Simulation summary

| crystal | space group | case | theory | remark | result | expt. |
|---|---|---|---|---|---|---|
| orthorhombic RuCo$_{3}$Si$_{8}$ | Cmmm, No. 65 | - | DFT (PBE) | doubtful: it includes the strain energy of another functional's geometry | enthalpy of formation -0.39 eV/atom | - |
| Na2CdPbO4 | I-4m2 | at 3 GPa | HSE03 | - | calculated smallest valence-to-conduction band gap at the same k-point 2.446 eV | - |
| zinc-blende SiGe | - | - | DFT (PBEsol) | doubtful: it includes the strain energy of another functional's geometry | total energy with respect to the R-3m structure 4.82 meV/atom | - |
| orthorhombic TiMo | Cmmm, No. 65 | under 4 GPa pressure | DFT (PBE) | - | unit cell dimension a 3.150 Å; b-axis length 4.635 Å; c 4.274 Å; theoretical density 7.654 g/cc; ⟨d$_{NN}$⟩ 2.655 Å; shortest center-to-vertex distance in the Ti coordination polyhedron 2.655 Å | - |
| trigonal PdNi$_{3}$GeSi | P3m1, No. 156 | - | PET-OMat-S (machine-learned potential) | - | volume 12.3 Å³ per atom | - |
| MgZnGe2O6 | R3 | - | rigid-ion Morse (force field) | - | G$_{VRH}$ 89.70 GPa; aggregate Young's modulus Y (VRH) 232.4 GPa; single-crystal elastic constant C11 383.4 GPa; single-crystal elastic constant C12 147.9 GPa; single-crystal elastic constant C13 88.82 GPa; single-crystal elastic constant C33 309.1 GPa | - |
| Mo3CrN4 | P-6m2 | -0.8% biaxial strain in the (0001) plane | DFT (PBE) | - | volume 9.5 Å³ per atom | - |
| orthorhombic TaNb$_{3}$As$_{2}$P$_{2}$ | Pmm2, No. 25 | - | DFT (r2SCAN) | - | enthalpy of formation -0.91 eV/atom | - |
| cubic trilithium antimonide | Fm-3m, No. 225 | biaxially strained by -2.4% in the (111) plane | B3LYP | - | calculated bandgap energy 1.67 eV | unstrained Li3Sb (β, Fm-3m): band gap = 1.25 eV |
| PdNiGeSi | Pm | - | DFT (r2SCAN) | - | volume 14.1 Å³ per atom | - |
| Heusler TiRu2Al | Fm-3m | - | RPBE | - | average DOS within approximately ±0.2 eV of the Fermi level 0.920 states/eV per atom; average v$_{F}$ 3.227 10⁵ m/s; G$_{VRH}$ 91.89 GPa; aggregate Young's modulus Y (VRH) 238.4 GPa; single-crystal elastic constant C11 315.8 GPa; single-crystal elastic constant C12 136.1 GPa | - |
| monoclinic In$_{3}$GaTe$_{2}$Se$_{2}$ | C2, No. 5 | -0.8% strain applied along the [001] axis | LAK | - | volume 34.6 Å³ per atom | - |